Within rev-vdW-DF2//r2SCAN+rVV10, the reaction H(surface) + 1/2 Cl2(g) → Cl(surface) + 1/2 H2(g) on mixed H/Cl-terminated Si(110), made from the one-H-per-top-Si-atom surface by replacing 4.8 H per nm² with Cl (in-plane supercell area: 1.25 nm2) (remark: r2SCAN+rVV10 missed its lab check on metals) is found to have a mean differential reaction energy over the range from zero to this coverage of -1.66 eV.
Within rev-vdW-DF2//r2SCAN+rVV10, the reaction H(g) → H(surface) on H adsorbed on clean Al(110), coverage 8.9 nm⁻² (in-plane supercell area: 0.90 nm2) (remark: r2SCAN+rVV10 missed its lab check; a rebuilt layer, which a real surface needn't reach) is found to have a mean differential reaction energy over the range from zero to this coverage of -2.42 eV.
The reaction OH(surface) + HF(g) → F(surface) + H2O(g) on amorphous HfO2 with 6.7 OH per nm², after replacing 3.3 OH per nm² by F (1.20 nm² cell) was studied in RPBE//r2SCAN+rVV10 (remark: not checked against measurements; a rebuilt layer, which a real surface needn't reach; one patch of a glass that a learned potential made), where its mean differential reaction energy over the range from zero to this coverage equals -0.62 eV and its mean reaction energy between 1.7 nm⁻² and this coverage equals -0.55 eV.
Within rev-vdW-DF2//r2SCAN+rVV10, the reaction HBr(g) → Br(surface) + 1/2 H2(g) on Br adsorbed on clean Cu(110), coverage 2.8 nm⁻² (in-plane supercell area: 0.72 nm2) (remark: r2SCAN+rVV10 missed its lab check) is found to have a mean differential reaction energy over the range from zero to this coverage of -1.59 eV.